First-principles data

| Compound | Space group | System | Method | Remark | Result |
|---|---|---|---|---|---|
| In₃N₂P | Cmc2₁ | - | hybrid DFT (HSE06) | - | mean density of states in a window of roughly ±0.4 eV centred on EF 0.041 states/eV per atom |
| HfNb₃WC₅ | R3m | - | DFT (r2SCAN) | - | mean density of states in a window of roughly ±0.4 eV centred on EF 0.312 states/eV per atom |
| TaW5As6 | Amm2 | - | MS-B86bl | - | mean density of states in a window of roughly ±0.4 eV centred on EF 0.546 states/eV per atom |
| Sc6Se2S3 | C2/m | P substituting for S (site 2 of 2), 1 in 9 | optB88-vdW | - | mean density of states in a window of roughly ±0.4 eV centred on EF 0.547 states/eV per atom |
| cubic triniobium tin | - | - | SCAN+rVV10 | - | mean density of states in a window of roughly ±0.4 eV centred on EF 1.086 states/eV per atom |
| ordered Zr₀.₅Ti₀.₅Se₂ | P2/m | Mg replacing Ti (Mg_Ti), 1 out of 4 | hybrid DFT (HSE06) | - | mean density of states in a window of roughly ±0.4 eV centred on EF 0.270 states/eV per atom |
| Mn₄RhCo₃ | I4/mmm | - | DFT (PBEsol) | - | mean density of states in a window of roughly ±0.4 eV centred on EF 0.838 states/eV per atom; spin polarization near the Fermi level 70.36 %; largest local spin magnetic moment μ_spin 2.809 μB |
| FeCo3PtNi3 | P2/m | - | DFT (r2SCAN) | - | mean density of states in a window of roughly ±0.4 eV centred on EF 0.835 states/eV per atom; spin polarization near the Fermi level -66.58 %; largest local spin magnetic moment μ_spin 3.048 μB |
| RuRhTe₄ | P2₁/c | - | DFT (PBEsol) | - | mean density of states in a window of roughly ±0.4 eV centred on EF 0.509 states/eV per atom; GH 70.04 GPa; VRH-averaged elastic modulus E 176.1 GPa; Poisson's ratio νH in the Hill approximation 0.257; longitudinal acoustic velocity (polycrystalline average) 4.864 km s⁻¹; transverse acoustic velocity vT in polycrystalline form 2.782 km s⁻¹ |
| Co₃NiAu₂Cu₂N₂ | Fmmm | - | DFT (r2SCAN) | - | mean density of states in a window of roughly ±0.4 eV centred on EF 0.360 states/eV per atom; spin polarization near the Fermi level -40.73 %; largest local spin magnetic moment μ_spin 1.647 μB; ΔH_mix relative to Ni₂AuCuN (P4/mmm) and Co₂AuCuN (P4/mmm) -2.210 meV per atom |
| TiAl₂ | Pmmn | neutral H interstitial defect (Hᵢ), supercell of 24 atoms | DFT (PBEsol) | - | mean density of states in a window of roughly ±0.4 eV centred on EF 0.683 states/eV per atom |
| IrCuZn₆ | Pmm2 | Hg replacing Zn (Hg_Zn) (site 1 of 4), 1 out of 24 | DFT (PBEsol) | - | mean density of states in a window of roughly ±0.4 eV centred on EF 0.295 states/eV per atom |
| Sn3Ge11 | R3m | neutral Ge vacancy (site 7 of 11), 42-atom cell | HISS | - | mean density of states in a window of roughly ±0.4 eV centred on EF 0.140 states/eV per atom |
| Pd₃Se₄ | P-1 | Te replacing Se (Te_Se) (5-fold site), 1 out of 20 | DFT (r2SCAN) | - | mean density of states in a window of roughly ±0.4 eV centred on EF 0.463 states/eV per atom |
| In3Ga3S8 | Imm2 | neutral In vacancy (6-fold site), 28-atom cell | hybrid DFT (HSE06) | - | mean density of states in a window of roughly ±0.4 eV centred on EF 0.098 states/eV per atom |
| Hf₂Au₂In | P4₂/mnm | - | optB86b-vdW | - | mean density of states in a window of roughly ±0.4 eV centred on EF 0.568 states/eV per atom |
| RuCu2O5 | C2/m | neutral O vacancy (1-fold site), 32-atom cell | r²SCAN+D3(BJ) | - | mean density of states in a window of roughly ±0.4 eV centred on EF 0.534 states/eV per atom |
| Ti₄AuGaC₂ | P-6m2 | Sn replacing Ga (Sn_Ga), 1 out of 4 | r²SCAN+rVV10 | - | mean density of states in a window of roughly ±0.4 eV centred on EF 0.529 states/eV per atom |
| Cu₂C₃S₃ | P-1 | - | HSE12s | - | mean density of states in a window of roughly ±0.4 eV centred on EF 0.145 states/eV per atom |
| CaAg₂In₂ | Fmmm | Na replacing Ca (Na_Ca), 1 out of 6 | DFT (r2SCAN) | - | mean density of states in a window of roughly ±0.4 eV centred on EF 0.409 states/eV per atom |
| Ba5V5O14 | P-3m1 | Y substituting for Ba (9-fold site), 1 in 5 | DFT (r2SCAN) | doubtful | mean density of states in a window of roughly ±0.4 eV centred on EF 0.299 states/eV per atom; spin polarization near the Fermi level 29.10 %; total magnetic moment per cell 4.887 μB; largest local spin magnetic moment μ_spin 1.958 μB |
| Ti₃Sn | Pm-3n | - | v2-sregTM | - | mean density of states in a window of roughly ±0.4 eV centred on EF 1.507 states/eV per atom |
| ordered Ta₀.₂₅Nb₀.₇₅P | Cm | W replacing Ta (W_Ta) (site 2 of 2), 1 out of 4 | r²SCAN+SOC | - | mean density of states in a window of roughly ±0.4 eV centred on EF 0.257 states/eV per atom |
| Ti₂NbB₄ | Immm | neutral B vacancy (V_B) (3-fold site), supercell of 35 atoms | DFT (PBEsol) | - | mean density of states in a window of roughly ±0.4 eV centred on EF 0.384 states/eV per atom |
| CaPd₂GeSi | P4/nmm | neutral Pd vacancy (V_Pd) (5-fold site), supercell of 30 atoms | DFT (r2SCAN) | - | mean density of states in a window of roughly ±0.4 eV centred on EF 0.446 states/eV per atom |
| HfCrSi | Pnma | - | vdW-DF2 | - | mean density of states in a window of roughly ±0.4 eV centred on EF 0.680 states/eV per atom |
| Mg3Au2In2Ge2 | Cm | - | DFT (r2SCAN) | - | mean density of states in a window of roughly ±0.4 eV centred on EF 0.283 states/eV per atom |
| Mg₆IrBi₂ | P31m | - | DFT (r2SCAN) | - | mean density of states in a window of roughly ±0.4 eV centred on EF 0.289 states/eV per atom |
| Re₄Al₁₁ | P-1 | neutral Re-on-Al antisite (Re_Al) (site 5 of 6), supercell of 30 atoms | r²SCAN+D3(BJ)+SOC | - | mean density of states in a window of roughly ±0.4 eV centred on EF 0.263 states/eV per atom |
| Sr₂FeTaO₆ | Fm-3m | - | DFT (PBEsol) | not the ground state; doubtful: the moment doesn't fit the electron count, so bands are partly filled on this k-mesh | mean density of states in a window of roughly ±0.4 eV centred on EF 0.199 states/eV per atom; spin polarization near the Fermi level -2.21 %; largest local spin magnetic moment μ_spin 3.807 μB |
| WMo₂CrN₄ | P3m1 | C replacing N (C_N) (site 5 of 8), 12.5% C doping | DFT (r2SCAN) | doubtful: the average over energy may be far from the value at the Fermi level itself, and can even change the other way | mean density of states in a window of roughly ±0.4 eV centred on EF 0.394 states/eV per atom |
| Y₃Rh₂AuIn₃ | P-62m | - | DFT (r2SCAN) | - | mean density of states in a window of roughly ±0.4 eV centred on EF 0.589 states/eV per atom |